Simulation summary

r2SCAN gives copper on the gold site (CuAu) in hexagonal Mg₃Au (P6₃cm) (1 in every 6 substituted) a substitution energy E_sub of 1.58 eV.

r2SCAN+D3(BJ) predicts that the (112̄0) surface plane of hexagonal RbScTe₂ (P6₃/mmc) (thickness t = 6.4 Å) has an IP of 4.22 eV.

LDA predicts that arsenic on the tellurium site (AsTe) (site 3 of 3) in a sheet of ordered Sb₂S₀.₅Te₂.₅ (1 in every 10 substituted) has an E_vac − E_F of 5.12 eV.

r2SCAN predicts that a neutral hafnium antisite on the indium site (HfIn) in hexagonal MgHf₄InN₂ (P6̄m2) (calculated in a cell of 32 atoms) has a DOS near E_F (about ±0.4 eV) of 0.472 states/eV per atom.

MS-PBEl predicts that tetragonal TiSnTe₄ (I4̄) has a calculated largest gap near E_F of 0.209 eV and a calculated gap between the highest occupied and lowest unoccupied levels of 0.209 eV.

SevenNet-l3i5 (machine-learned potential) predicts that a neutral Ir vacancy in YIrZn4 (F-43m) (24-atom cell, from the pure elements) has an E_form of 1.44 eV.

vdW-DF3-opt1 predicts that the (010) surface plane of orthorhombic In₈GaBi₂ (Immm) (thickness t = 8.0 Å) has an E_vac − E_F of 4.11 eV.

r2SCAN+rVV10 gives monoclinic Ti₃Ta₃Si₄ (C2) a DOS near E_F (about ±0.4 eV) of 0.338 states/eV per atom.

MACE-MPA-0 (machine-learned potential) gives BaEu3Ti4O10 (I4/mmm) an atomic volume of 13.9 A^3/atom.

r2SCAN gives orthorhombic Au₅SnAs₂ (Immm) a calculated bandgap of 0.00 eV.

LDA gives the (100) surface of Sr2ZnPBi (Cmc21) (8.8 Å film) an IP of 3.67 eV.

r2SCAN+SOC predicts that gold on the silver site (AuAg) (site 4 of 5) in monoclinic Ag₅CuAl₄ (Pm) (1 in every 20 substituted) (remark: doubtful: it includes the strain energy of another functional's geometry) has a substitution energy E_sub of -0.55 eV.

HSEsol predicts that the (101) surface plane of tetragonal Ir₄Cu (I4/m) (thickness t = 6.4 Å) (remark: doubtful: it includes the strain energy of another functional's geometry) has a surface energy per unit area of 3.33 J/m2.

WC gives monoclinic Ca₂CrSbO₆ (P2₁/c) (remark: doubtful: it includes the strain energy of another functional's geometry) an E_f of -2.34 eV per atom.

HSE06 gives Al substituting for In in SrNi4In2 (I4/mcm) (1 in 8) a DOS near E_F (about ±0.4 eV) of 0.489 states/eV per atom.

AM05 gives the (100) surface plane of tetragonal Rb₂PdH₄ (P4₂/mnm) (thickness t = 8.7 Å) a calculated direct band gap of 3.229 eV.

r2SCAN gives a neutral Ti-on-Ta antisite in Ti2Ta3Ge3 (P63/mcm) (32-atom cell, from the pure elements) (remark: doubtful: the cells may differ in a second way, such as a distortion that only some of them made, so their differences needn't come from the stated change) an E_form of -0.92 eV.

r2SCAN predicts that a neutral zirconium antisite on the zinc site (ZrZn) (next to 4 Al, 4 Zn and 4 Zr) in orthorhombic Zr₂Zn₃Al₃ (Pmmm) (calculated in a cell of 32 atoms) has an avg. 1NN radial relaxation around the defect (+ outward, − inward) of 0.072 Å and a displacement d_max of the most displaced host atom of 0.105 Å.

PBEsol predicts that the (110) surface plane of tetragonal ScV₄Ru₅ (P4/mmm) (thickness t = 4.2 Å) has a calculated bandgap of 0.00 eV.

PET-OMat-S (machine-learned potential) gives monoclinic Pd₃Au₂AgSn₆ (C2/m) a bulk modulus of 75 GPa.

PBEsol gives orthorhombic NiPdSn₈ (C222) an E_f of -0.23 eV per atom.

r2SCAN predicts that neutral hydrogen at an interstitial site (Hᵢ) in trigonal YCuSe₂ (P3m1) (calculated in a cell of 36 atoms) has a total magnetization of the cell of 1 Bohr magnetons and a largest on-site spin moment of 0.221 Bohr magnetons.

r2SCAN gives the (100) surface plane of orthorhombic TaNiSi (Pnma) (thickness t = 6.2 Å) an E_vac − E_F of 4.85 eV.

BEEF-vdW predicts that the (101̄0) surface plane of trigonal LiYCu₂P₂ (P3̄m1) (thickness t = 6.8 Å) (remark: doubtful: it includes the strain energy of another functional's geometry) has a surface energy per unit area of 1.43 J/m2.